Simulation summary

formula & space group & functional & computed bandgap energy [eV] \\
\hline
orthorhombic CaGaB$_3$O$_7$ & No. 67 & HSE & 6.75 \\
Y7Zn3 & Amm2 & r²SCAN & 0.00 \\
Y4Te2SeS4 & C2/m & HSE & 2.18 \\
tetragonal CaLaY$_2$Fe & No. 123 & r²SCAN & 0.00 \\